Calculated properties

At the PBEsol level, CsCNS(100) (space group Pnma) (d_slab = 4.0 Å) shows an electron affinity χ of 1.51 eV.
According to r²SCAN+D3(BJ), a sheet of 4H-tin diselenide (N = 2 layers) has an electron affinity χ of 5.33 eV. As measured, SnSe2 (P-3m1) has an electron affinity of 5.18 eV (n-type).